Computed values

* Si(111) with a full layer of F, one on each top Si atom, etch step (*Si)3Si• + PF5(g) → (*Si)3SiF + PF4(g) (the dangling bond taking F from PF5), periodic surface cell, 1.15 nm² in area: transition-state theory on r²SCAN+rVV10 (remark: this method missed its lab check on barriers; semilocal DFT tends to lower or remove radicals' barriers) common logarithm of the elementary-step rate constant in s⁻¹ at 25 °C, referenced to the adsorbed state -1.4, common logarithm of the elementary-step rate constant in s⁻¹ at 250 °C, referenced to the adsorbed state 4.4, common logarithm of the elementary-step rate constant in s⁻¹ at 600 °C, referenced to the adsorbed state 7.5
* α-quartz SiO2(10-10) with 7.6 vicinal silanols per nm², etch step (*O)3Si(OH) + H2O(g) + H2O(g) → (*O)2Si(OH)2 + *OH + H2O(g) (H2O breaking the Si-O back bond, with a second H2O as the proton's relay), 1.31 nm² cell: transition-state theory on HSE06-D3(BJ)//r²SCAN+rVV10 with a CCSD(T) cluster correction (remark: r2SCAN+rVV10 missed its lab check on barriers; a lower path may exist; the products lie above the transition state) decadic logarithm of the barrier-crossing rate constant in s⁻¹ from the adsorbed state at 25 °C -30.3, decadic logarithm of the barrier-crossing rate constant in s⁻¹ from the adsorbed state at 250 °C -12.0, decadic logarithm of the barrier-crossing rate constant in s⁻¹ from the adsorbed state at 600 °C -2.2